DFT results

* NaAg3S2 (space group R-3m): r2SCAN meta-GGA mass density 5.35 g/cc, decomposition energy ΔEd (compound minus competing phases) 10 meV/atom, energy of cohesion 3.05 eV per atom